| Formula | Symmetry | System | Functional | Result |
|---|---|---|---|---|
| InAl3PAs3 | Pmm2 | -3% uniaxial strain along [010], other dimensions held | r²SCAN | strain energy Es 9.600 meV per atom; axial stress under uniaxial loading (tensile positive) -4.458 GPa |
| La2HfN | Immm | - | GGA-PBEsol | theoretical E_gap 0.0 eV |